We ran PBE0-D3(BJ) on gaseous MoO2Cl2 (partial pressure 10 Pa in 100 Pa of N₂) (remark: not checked against measurements) and found that its log10 of the equilibrium fraction of formula units that are monomers (100 °C) is 0.0, its log10 of the equilibrium fraction of formula units that are monomers (200 °C) is 0.0, its log10 of the equilibrium fraction of formula units that are monomers (300 °C) is 0.0 and its log10 of the equilibrium fraction of formula units that are monomers (400 °C) is 0.0.
When the gas-phase reaction Se(NEtMe)2 → Se(NHMe)(NEtMe) + C2H4 is calculated with transition-state theory on ωB97M-V//PBE0-D3(BJ) (remark: not checked against measurements), the log10 of the high-pressure rate constant in s⁻¹ (200 °C) is -17.4, the log10 of the high-pressure rate constant in s⁻¹ (300 °C) is -12.0 and the log10 of the high-pressure rate constant in s⁻¹ (400 °C) is -8.2.
When the GeH₂(GeH₃)-GeH₃ + NH₃ reaction in water (Ge-Ge cleavage, Ge cluster model) (3 more waters included explicitly, 1 mol dm⁻³ etchant, proceeds directly with no adduct) is calculated with ωB97M-V/C-PCM//B3LYP-D4 (remark: this method missed its lab check; no saddle was found, so a constrained structure stands in for it; in ωB97M-V/SMD it lies below a neighboring minimum, so is no barrier from that side), the Gibbs energy of the first transition state relative to the separated reactants (Ge-N forms and Ge-Ge breaks, 25 °C) is 142.3 kJ/mol.
We ran ωB97M-V//ωB97X-D3(BJ) on the gas-phase dissociation GeH2(NH2)⁺ → GeH2 + NH2⁺ (remark: not checked against measurements) and found that its dissociation energy at 0 K is 6.78 eV.
We ran DFT-r2SCAN on a Zn atom (bonded to 4 O at 1.93 to 2.19 Å) in amorphous Ga-Zn oxide (Ga:Zn = 1:2) (defect-free, quenched sample 2) (remark: such values missed their lab check; a learned potential made the glass) and found that its quadrupole coupling C_Q of ⁶⁷Zn is 20.3 MHz and its field-gradient asymmetry η is 0.16.
We ran ωB97X-D3(BJ) on the transition state of the gas-phase oxygen transfer MoO2(acac)2 + CO → MoO(acac)2 + CO2 (singlet path; acac: acetylacetonate) (remark: spin-contaminated) and found that its magnitude of the imaginary frequency is 1079 cm-1, its Mo-C distance (additional bond between the two reactants) is 3.07 Å, its Mo-C Mayer bond order (additional bond between the two reactants) is 0.19, its total Hirshfeld charge on the first reactant's atoms is 0.05 e and its magnitude of the net spin population on the first reactant's atoms is 0.35.
We ran r2SCAN+rVV10 on Cr(CO)6 adsorbed on bare Mo(110) (coverage 0.89 per nm², intact) and found that its deformation energy of the surface is 0.80 eV, its deformation energy of the adsorbate is 5.82 eV, its interaction energy of the deformed adsorbate and surface is -11.54 eV and its nonlocal dispersion term of the adsorption energy is -0.97 eV.
We ran ωB97M-V without VV10//ωB97X-D3(BJ) on gaseous RuH2(PF3)3 (name: dihydridotris(trifluorophosphine)ruthenium) (remark: not checked against measurements) and found that its mean static electronic polarizability is 16.3 Å³.